{"formula": "K2AuO2", "sg": "I4/mmm", "xc": "r²SCAN", "hole mass (in the ab plane) [m_e]": 4.0, "hole mass (along c) [m_e]": 21}
{"formula": "rhombohedral CaNi(SeO4)2", "sg": "R-3, No. 148", "xc": "r2SCAN+U", "hole mass (in the ab plane) [m_e]": 3.1, "hole mass (along c) [m_e]": 12}
{"formula": "trigonal SrTiTeO6", "sg": "P-31c, No. 163", "xc": "r²SCAN", "hole mass (in the ab plane) [m_e]": 5.0, "hole mass (along c) [m_e]": 6.7}
{"formula": "Mn2TiS6", "sg": "C2/m", "xc": "r2SCAN+rVV10", "hole mass (at 25° from [101]) [m_e]": 0.26, "hole mass (along b) [m_e]": 0.44, "hole mass (at 15° from [10−1]) [m_e]": 8.2}
{"formula": "trigonal KTlMo2O8", "sg": "P-3m1, No. 164", "xc": "r²SCAN", "hole mass (in the ab plane) [m_e]": 3.9, "hole mass (along c) [m_e]": 7.8}
{"formula": "monoclinic Li3LaBi2S6", "sg": "C2/m, No. 12", "xc": "r²SCAN", "hole mass (at 12° from a) [m_e]": 0.31, "hole mass (at 12° from the normal to the ab plane) [m_e]": 0.98, "hole mass (along b) [m_e]": 1.3}
{"formula": "monoclinic C6H6N4", "sg": "P21/c, No. 14", "xc": "r2SCAN+rVV10", "hole mass (along b) [m_e]": 3.1, "hole mass (at 4° from c) [m_e]": 4.5, "hole mass (at 4° from the normal to the bc plane) [m_e]": 36}
{"formula": "triclinic C16H22La2O14P4", "sg": "P-1, No. 2", "xc": "r2SCAN+rVV10", "hole mass (along [110]) [m_e]": 2.8, "hole mass (at 11° from the normal to the ab plane) [m_e]": 44}
{"formula": "monoclinic Ba2SrRe2N6", "sg": "C2/m, No. 12", "xc": "r²SCAN", "hole mass (along b) [m_e]": 1.1, "hole mass (along a) [m_e]": 7.6, "hole mass (normal to the ab plane) [m_e]": 18}
{"formula": "monoclinic Na2CuFeO4", "sg": "P2/m, No. 10", "xc": "r2SCAN+U", "hole mass (along b) [m_e]": 0.89, "hole mass (along a) [m_e]": 5.7}
{"formula": "orthorhombic K5VO4F2", "sg": "Amm2, No. 38", "xc": "r²SCAN", "hole mass (along a) [m_e]": 2.9}
{"formula": "trigonal SrErIO6", "sg": "P-31c, No. 163", "xc": "r²SCAN", "hole mass (in the ab plane) [m_e]": 4.6, "hole mass (along c) [m_e]": 9.5}
{"formula": "orthorhombic RbTiF4", "sg": "Cmcm, No. 63", "xc": "r2SCAN+U", "hole mass (along a) [m_e]": 9.4, "hole mass (along c) [m_e]": 10}
{"formula": "Na2RaSnS4", "sg": "I-42m", "xc": "r2SCAN+rVV10", "hole mass (in the ab plane) [m_e]": 1.5, "hole mass (along c) [m_e]": 1.2}
{"formula": "monoclinic Li3IBr2", "sg": "Cc, No. 9", "xc": "r2SCAN+rVV10", "hole mass (at 6° from c) [m_e]": 1.1, "hole mass (at 6° from the normal to the bc plane) [m_e]": 11, "hole mass (along b) [m_e]": 47}
{"formula": "La2YAgS5", "sg": "Cmc21", "xc": "r²SCAN", "hole mass (along a) [m_e]": 0.38, "hole mass (along c) [m_e]": 0.75, "hole mass (along b) [m_e]": 4.3}
{"formula": "Pb2PdBr6", "sg": "P21/c", "xc": "r2SCAN+rVV10", "hole mass (at 7° from the normal to the ab plane) [m_e]": 2.2, "hole mass (along b) [m_e]": 5.1, "hole mass (at 7° from a) [m_e]": 14}
{"formula": "La3Gd5O12", "sg": "I212121", "xc": "r²SCAN", "hole mass (along b) [m_e]": 3.4, "hole mass (along a) [m_e]": 5.7, "hole mass (along c) [m_e]": 8.2}
{"formula": "orthorhombic BaErCuS3", "sg": "Cmcm, No. 63", "xc": "r²SCAN", "hole mass (along a) [m_e]": 0.51, "hole mass (along c) [m_e]": 1.5, "hole mass (along b) [m_e]": 2.3}
{"formula": "RbAgI4", "sg": "C2/m", "xc": "r2SCAN+rVV10", "hole mass (at 7° from [101]) [m_e]": 0.37, "hole mass (along b) [m_e]": 2.0, "hole mass (at 16° from [10−1]) [m_e]": 2.6}
{"formula": "orthorhombic BaTiS3", "sg": "Pnma, No. 62", "xc": "r²SCAN", "hole mass (along a) [m_e]": 0.93, "hole mass (along c) [m_e]": 0.98, "hole mass (along b) [m_e]": 1.8}
{"formula": "YWN3", "sg": "C2/m", "xc": "r²SCAN", "hole mass (at 26° from [10−1]) [m_e]": 1.4, "hole mass (along b) [m_e]": 1.8, "hole mass (at 18° from [101]) [m_e]": 2.0}
{"formula": "monoclinic Cs4HBr2Cl", "sg": "P2/m, No. 10", "xc": "r2SCAN+rVV10", "hole mass (along b) [m_e]": 5.8, "hole mass (along [10−1]) [m_e]": 16, "hole mass (along [101]) [m_e]": 33}
{"formula": "monoclinic Na4OsN3", "sg": "Cc, No. 9", "xc": "r²SCAN", "hole mass (along b) [m_e]": 7.0, "hole mass (along a) [m_e]": 11}